{"formula": "thermal ALD of Ru on Ru(0001) from Ru(acac)2(CO)2, then AlH3(N(CH3)3)", "case": "doses: 10 Pa for 2 s then 100 Pa for 10 s, with 5 s purges, acac: acetylacetonate", "xc": "a mean-field microkinetic model on rev-vdW-DF2 (worse than guessing on published processes)", "remark": "this model missed its lab check; the model has no sink for the precursor's carbon, so any that stays limits growth; the cycles deposit an excess of the co-reactant's metal, with solid AlN favoured; the co-reactant alone keeps depositing its own metal", "net Ru loading per cycle at T = 200 °C [atoms/nm²]": 0.00, "net Ru loading per cycle at T = 300 °C [atoms/nm²]": 0.059}
{"formula": "product complex of the gas-phase abstraction WH2Cp2 + H → WHCp2 + H2", "case": "doublet state", "xc": "PW6B95-D3(BJ)//ωB97X-D3(BJ)", "remark": "not checked against measurements; strong spin-orbit coupling is left out", "H_rel (298 K, separated reactants as zero) [kJ mol⁻¹]": -128.0}
{"formula": "parallel-oriented MoSe2 bilayer during a lateral shift of its top layer from AbA BcB to AbA CaC stacking", "case": "under +1% biaxial strain, stacking listed bottom to top, anions in uppercase", "xc": "rev-vdW-DF2", "remark": "not checked against measurements", "lattice constant set equal to that of the correspondingly strained monolayer [Å]": 3.327, "change in the vacuum-to-vacuum electric potential difference, top minus bottom [mV]": 117.2, "switchable 2D polarization (half the absolute change in out-of-plane dipole moment per unit area) [pC/m]": 0.519, "C11 component of the monolayer's 2D stiffness tensor [N/m]": 107.1, "C12 component of the monolayer's 2D stiffness tensor [N/m]": 23.6}
{"formula": "aqueous Si(OH)3-C(SiH3)3 + F⁻ reaction (Si-C cleavage, SiC or SiCO cluster model)", "case": "3 additional explicit H₂O, etchant at 1 mol L⁻¹, associative reaction path", "xc": "PBE0-D3(BJ)/SMD//B3LYP-D4", "remark": "this method missed its lab check", "Δ‡G at 25 °C (greatest increase from the reactants or any preceding local minimum) [kJ mol⁻¹]": 78.0, "log10 of the per-bond transition state theory rate in s⁻¹ at 25 °C in 1 M etchant": -0.9}
{"formula": "single gas-phase pair of neutral N and Rh atoms", "case": "lowest state found, classical two-body scattering using the repulsive portion of V(R), COM collision energy", "xc": "scalar-relativistic PBE0", "remark": "not checked against measurements", "diffusion cross section at 100 eV [Å²]": 2.35, "diffusion cross section at 300 eV [Å²]": 1.49, "diffusion cross section at 1000 eV [Å²]": 0.761, "diffusion cross section at 3000 eV [Å²]": 0.340}
{"formula": "dipolar dissociation (DD) channel e⁻ + GaF(OH)2 → F⁻ + [Ga(OH)2]⁺ + e⁻ (gas phase)", "xc": "PBE0-D3(BJ)//ωB97X-D3(BJ)", "remark": "not checked against measurements", "thermochemical threshold at 0 K [eV]": 9.75}
{"formula": "Al substituting for W at the (211) twin boundary in C11b WSi2", "case": "one solute atom per 0.85 nm²", "xc": "DFT (PBEsol)", "remark": "not checked against measurements", "E_seg,min (from a substitutional site in bulk WSi2, negative if bound) [eV]": -1.45}
{"formula": "amorphous SiO2 with 4.1 OH per 100 Å² of surface", "case": "RuO4 adsorbed on a full inhibitor layer of trimethoxy(propyl)silane (bound by Si(nPr)(OMe)3 + H* → SiC5H13O2* + CH4O; 2.8 per nm²), simulation cell cross-section 1.45 nm²", "xc": "r2SCAN+rVV10", "remark": "not checked against measurements; one patch of a glass that a learned potential made; the slab has a lower form", "molecular adsorption energy (negative if bound) [eV]": -0.38}
{"formula": "Al(CH3CH(CH2)CH3)3F → Al(CH3CH(CH2)CH3)3 + F (all species adsorbed, Al3Ti(110), Al termination)", "xc": "harmonic transition-state theory on RPBE//rev-vdW-DF2", "remark": "only an estimate, as no saddle converged", "log10(k_f/s⁻¹) at 200 °C": 5.5, "log10(k_f/s⁻¹) at 300 °C": 6.8, "log10(k_f/s⁻¹) at 400 °C": 7.8, "base-10 logarithm of the per-site reverse rate constant in s⁻¹ at 300 °C and unit coverages": 13.1}
{"formula": "pristine α-Al2O3(0001)", "case": "ordered monolayer of the carboxylic acid C13H10O2 (R-COOH → RCOO* + H*, R = biphenyl-4-yl, H* on a surface anion), coverage 5.11 molecules nm⁻², 2 per surface cell", "xc": "r2SCAN+rVV10 on rev-vdW-DF2 geometries", "remark": "not checked against measurements", "grafting energy per molecule from the vapour onto the ungrafted surface (favourable when negative) [eV]": -2.99}
{"formula": "aqueous reaction H13FSi9 (SMILES F[Si]12[SiH2][SiH]3[SiH2][SiH]([SiH2][SiH]1[SiH2]3)[SiH2]2) + H2O → H15FOSi9 (SMILES O[Si]1(F)[SiH2][SiH]2[SiH2][SiH]([SiH3])[SiH2][SiH]1[SiH2]2)", "case": "non-ionized species at 1 mol·L⁻¹ in pure water, solvent not modeled explicitly", "xc": "DLPNO-CCSD(T)/CBS//B3LYP-D4 plus ωB97M-V/SMD solvation", "remark": "checked against only a few measurements", "Gibbs free energy of reaction at 25 °C [kJ mol⁻¹]": -64.4}
{"formula": "Al(CH3)2 adsorbed on Mo(321)", "xc": "r2SCAN+rVV10//rev-vdW-DF2", "remark": "the same calculation in rev-vdW-DF2 missed its lab check", "ΔE_f (vs. Al(s), CH4(g), H2(g)) [eV]": -0.97}
{"formula": "AlF3(ads) → AlF2(ads) + F(ads) on the W(110) surface", "xc": "r2SCAN+rVV10//rev-vdW-DF2", "remark": "this method puts whole depositions too far uphill", "reaction energy with each species adsorbed separately [eV]": 0.51}
{"formula": "aqueous cleavage of the Si-H bond of Si(OSiH3)3-H (a cluster model of silicon's native oxide) by HF with H3O⁺", "case": "1 M pre-complexed etchant, +3 explicit H2O, associative route", "xc": "ωB97M-V/SMD//B3LYP-D4", "remark": "this method missed its lab check; the change with temperature is unreliable", "Δ‡G at 80 °C (greatest increase from the reactants or any preceding local minimum) [kJ mol⁻¹]": 108.6, "log10 k (Eyring, per bond, k in s⁻¹, 80 °C, 1 M preassociated etchant)": -3.2}
{"formula": "gas-phase dissociative ionization e⁻ + ZrF2(NMe2)2 → ZrF2(NMe2)⁺ + NMe2 + 2 e⁻", "xc": "r2SCAN-D4//ωB97X-D3(BJ)", "remark": "not checked against measurements", "thermochemical threshold at 0 K [eV]": 10.19}
{"formula": "aqueous cleavage of the Si-H bond of Si-H at a corner of a ten-atom cage cut from silicon and capped with H, as on a (111) face (a cluster model of silicon) by HF", "case": "microsolvated by 3 additional H2O, c(etchant) = 1 mol/L, direct path without an adduct", "xc": "B3LYP-D4/C-PCM", "remark": "this method missed its lab check", "Gibbs free energy at 25 °C of the upper point relative to the lower point (points taken from the ωB97M-V barrier) [kJ mol⁻¹]": 140.7}